aqueous cleavage of the In-O bond of In(OH)2(H2O)-OSn(OH)3 (a cluster model of an oxide of In, Ga, Zn or Sn, such as IGZO or ITO) by HF2⁻, 3 further explicit waters, etchant at 1 mol/L, a path on which the metal first binds the new group | LC-ωPBE-D3(BJ)/SMD//B3LYP-D4 (remark: this method missed its lab check; in ωB97M-V/SMD it lies below a neighboring minimum, so is no barrier from that side; includes the metal's uptake of water; the metal may hold too few waters; forms with a further bridge, which can be much lower, were left out) | G_rel of the 3rd TS (In-O bond-breaking step, T = 25 °C, zero at isolated reactants) -68.0 kJ/mol
iron monoaluminide in Pm3̄m, γ-line for a rigid shift of 1/2[111̄] on the (112) plane | r2SCAN | magnitude of the slip vector 2.463 Å